Simulation summary

[r2SCAN with HSE06's shift] Sn–In–Ge–O glass (18.4 at.% Sn, 8.3 at.% In, 8 at.% Ge and 65.3 at.% O) (remark: a learned potential made the glass): calculated Tauc band gap = 2.32 eV, real part of the refractive index at 633 nm = 2.040
[HSE06 hybrid DFT] Si–Al–O glass (31.6 at.% Si, 2 at.% Al and 66.3 at.% O) (remark: a learned potential made the glass): calculated band gap E_g including band-tail states = 6.25 eV
[HSE06 hybrid DFT] Si–Ta–Sc–O glass (18.7 at.% Si, 10 at.% Ta, 3.5 at.% Sc and 67.7 at.% O) (remark: a learned potential made the glass): calculated band gap E_g including band-tail states = 5.12 eV
[r2SCAN with HSE06's shift] Zr–Hf–O glass (22.3 at.% Zr, 11 at.% Hf and 66.7 at.% O) (remark: a learned potential made the glass): calculated Tauc band gap = 5.19 eV, real part of the refractive index at 633 nm = 2.173
[r2SCAN+rVV10] Y–Al–O–N glass (32.3 at.% Y, 8.6 at.% Al, 55 at.% O and 4.1 at.% N) (remark: a learned potential made the glass): mass density = 4.818 g/cc, Young's modulus = 117 GPa, average cation coordination number = 5.74, average nearest-neighbor bond length = 2.225 Å, energy of formation from the elements = -3.54 eV/atom
[r2SCAN with HSE06's shift] amorphous Si45Te55 (remark: a learned potential made the glass): real part of the refractive index at 1550 nm = 3.076
[HSE06 hybrid DFT] GeAsSe glass (atomic ratio Ge:As:Se = 24:12:64) (remark: a learned potential made the glass): calculated electronic band gap ignoring tail states = 2.27 eV
[r2SCAN with HSE06's shift] SiC glass (mass density 2.720 g cm⁻³) (remark: a learned potential made the glass; this method failed a lab check: refractive index): real part of the refractive index at 633 nm = 2.900
[r2SCAN+rVV10] Hf–Y–Mg–O–N glass (24.8 at.% Hf, 8 at.% Y, 7.2 at.% Mg, 42 at.% O and 18 at.% N) (remark: a learned potential made the glass): mass density = 7.978 g/cc, Young's modulus = 154 GPa, average cation coordination number = 5.80, average nearest-neighbor bond length = 2.157 Å, energy of formation from the elements = -3.01 eV/atom
[r2SCAN with HSE06's shift] SbTe glass (atomic ratio Sb:Te = 19:81) (remark: a learned potential made the glass; this method failed a lab check: Tauc gap, between like materials): calculated Tauc band gap = 0.599 eV
[r2SCAN with HSE06's shift] Bi–Si–Pb–O glass (16.8 at.% Bi, 15.3 at.% Si, 6.1 at.% Pb and 61.8 at.% O) (remark: a learned potential made the glass): calculated Tauc band gap = 3.64 eV, real part of the refractive index at 633 nm = 2.062
[r2SCAN+rVV10] Al–Hf–Y–O glass (30.4 at.% Al, 5.4 at.% Hf, 3.1 at.% Y and 61.1 at.% O) (remark: a learned potential made the glass): mass density = 4.508 g/cc, Young's modulus = 146 GPa, average cation coordination number = 5.04, average nearest-neighbor bond length = 1.917 Å, energy of formation from the elements = -3.36 eV/atom
[r2SCAN+rVV10] Al–Sc–O–N glass (30.7 at.% Al, 10.2 at.% Sc, 54.3 at.% O and 4.7 at.% N) (remark: a learned potential made the glass): mass density = 3.262 g/cc, Young's modulus = 154 GPa, average cation coordination number = 4.76, average nearest-neighbor bond length = 1.902 Å, energy of formation from the elements = -3.20 eV/atom
[r2SCAN+rVV10] Si–B–Ge–Al–O glass (18.6 at.% Si, 8.8 at.% B, 5.6 at.% Ge, 2.1 at.% Al and 64.9 at.% O) (remark: a learned potential made the glass): mass density = 2.392 g/cc, Young's modulus = 51.9 GPa, average cation coordination number = 3.75, average nearest-neighbor bond length = 1.598 Å, energy of formation from the elements = -2.65 eV/atom
[r2SCAN with HSE06's shift] GeAsSe glass (atomic ratio Ge:As:Se = 35:9:56) (remark: a learned potential made the glass; this method failed a lab check: Tauc gap, between like materials): calculated Tauc band gap = 1.31 eV
[r2SCAN+rVV10] Ti–Hf–O glass (28 at.% Ti, 5.3 at.% Hf and 66.7 at.% O) (remark: a learned potential made the glass): mass density = 4.853 g/cc, Young's modulus = 130 GPa, average cation coordination number = 5.78, average nearest-neighbor bond length = 1.973 Å, energy of formation from the elements = -3.37 eV/atom
[r2SCAN with HSE06's shift] Sn–Zr–O glass (26.3 at.% Sn, 7 at.% Zr and 66.7 at.% O) (remark: a learned potential made the glass): real part of the refractive index at 633 nm = 2.094
[r2SCAN with HSE06's shift] Zr–Sr–O glass (23.1 at.% Zr, 15.4 at.% Sr and 61.5 at.% O) (remark: a learned potential made the glass): calculated Tauc band gap = 5.29 eV, real part of the refractive index at 633 nm = 2.001
[r2SCAN with HSE06's shift] GeAsTeSe glass (atomic ratio Ge:As:Te:Se = 32:11:24:33) (remark: a learned potential made the glass; this method failed a lab check: Tauc gap, between like materials): calculated Tauc band gap = 0.778 eV
[r2SCAN+rVV10] InGeTeSe glass (atomic ratio In:Ge:Te:Se = 14:29:17:40) (remark: a learned potential made the glass): mass density = 5.131 g/cc, Young's modulus = 26.8 GPa, average number of nearest neighbors per atom = 3.12, average nearest-neighbor bond length = 2.616 Å, energy of formation from the elements = -0.235 eV/atom
[r2SCAN with HSE06's shift] Ga–Zn–O glass (26.8 at.% Ga, 16.5 at.% Zn and 56.7 at.% O) (remark: a learned potential made the glass): real part of the refractive index at 633 nm = 1.910
[r2SCAN meta-GGA] Si–Al–Ti–O glass (22.1 at.% Si, 6.9 at.% Al, 5.5 at.% Ti and 65.5 at.% O) (remark: a learned potential made the glass): ε_s = 5.46
[r2SCAN+rVV10] Al–Zr–Hf–Y–O–N glass (24.9 at.% Al, 11 at.% Zr, 4.2 at.% Hf, 2.1 at.% Y, 31.2 at.% O and 26.6 at.% N) (remark: a learned potential made the glass): mass density = 4.828 g/cc, Young's modulus = 162 GPa, average cation coordination number = 4.95, average nearest-neighbor bond length = 2.015 Å, energy of formation from the elements = -2.47 eV/atom
[r2SCAN+rVV10] GeAsSe glass (atomic ratio Ge:As:Se = 5:6:89) (remark: a learned potential made the glass): mass density = 4.219 g/cc, Young's modulus = 10.7 GPa, average number of nearest neighbors per atom = 2.16, average nearest-neighbor bond length = 2.374 Å, energy of formation from the elements = 0.0293 eV/atom
[r2SCAN meta-GGA] Y–Hf–O glass (37.2 at.% Y, 2.4 at.% Hf and 60.5 at.% O) (remark: a learned potential made the glass): ε_s = 18.2
[r2SCAN with HSE06's shift] SiTeS glass (atomic ratio Si:Te:S = 46:14:40) (remark: a learned potential made the glass): real part of the refractive index at 1550 nm = 2.347
[r2SCAN+rVV10] La–Ti–Zr–Sr–O glass (18.9 at.% La, 8.5 at.% Ti, 7.8 at.% Zr, 1.9 at.% Sr and 62.9 at.% O) (remark: a learned potential made the glass): mass density = 5.593 g/cc, Young's modulus = 96.7 GPa, average cation coordination number = 6.53, average nearest-neighbor bond length = 2.322 Å, energy of formation from the elements = -3.65 eV/atom
[r2SCAN meta-GGA] In–Sn–Ge–Zn–O glass (15.7 at.% In, 9 at.% Sn, 8.2 at.% Ge, 4.5 at.% Zn and 62.5 at.% O) (remark: a learned potential made the glass): ε_s = 13.2
[r2SCAN with HSE06's shift] Hf–La–Al–O–N glass (20.8 at.% Hf, 11.2 at.% La, 8 at.% Al, 39 at.% O and 21 at.% N) (remark: a learned potential made the glass): calculated Tauc band gap = 3.60 eV, real part of the refractive index at 633 nm = 2.237
[r2SCAN with HSE06's shift] Si–Ba–O–N glass (38.9 at.% Si, 2.9 at.% Ba, 13.4 at.% O and 44.8 at.% N) (remark: a learned potential made the glass): calculated Tauc band gap = 4.72 eV, real part of the refractive index at 633 nm = 1.923
[r2SCAN+rVV10] Hf–Ta–Zr–Si–O glass (8.6 at.% Hf, 8.6 at.% Ta, 7.7 at.% Zr, 7 at.% Si and 68.1 at.% O) (remark: a learned potential made the glass): mass density = 6.551 g/cc, Young's modulus = 112 GPa, average cation coordination number = 5.68, average nearest-neighbor bond length = 2.007 Å, energy of formation from the elements = -3.33 eV/atom
[r2SCAN+rVV10] Zr–Si–O–N glass (18.8 at.% Zr, 18 at.% Si, 42.3 at.% O and 20.9 at.% N) (remark: a learned potential made the glass): mass density = 4.249 g/cc, Young's modulus = 135 GPa, average cation coordination number = 5.14, average nearest-neighbor bond length = 1.973 Å, energy of formation from the elements = -2.62 eV/atom